Computed values

[DFT-r2SCAN] Ga₃In₆KNi₂ (No. 191): E_f = -0.25 eV per atom
[optB86b-vdW] Pb2HgBr6 (R-3): E_f = -0.73 eV per atom
[DFT-r2SCAN] N₂SrTa (No. 129): E_f = -1.18 eV per atom
[r²SCAN+rVV10] BNaO₅U (No. 8): E_f = -2.88 eV per atom
[DFT-r2SCAN] HSeTl (No. 36): E_f = -0.23 eV per atom
[DFT-HSE06] BiCdO2I (P21/m): E_f = -1.04 eV per atom
[HSE06+D3] Br₅Cd₃I (No. 31): E_f = -0.91 eV per atom
[DFT-PBEsol] Ba₄O₁₂SnW₂ (No. 166): E_f = -2.65 eV per atom
[DFT-r2SCAN] CuSeTl₂ (No. 129): E_f = -0.18 eV per atom
[DFT-r2SCAN] wurtzite manganese sulfide: E_f = -1.12 eV per atom [expt.: MnS (α, Fm-3m): formation enthalpy = -1.11 eV/atom (298 K)]
[DFT-r2SCAN] Ge₂LiNi (No. 55): E_f = -0.24 eV per atom
[DFT-r2SCAN] Ag₉Cu₈Ga₂₁O₃₆ (No. 164): E_f = -1.52 eV per atom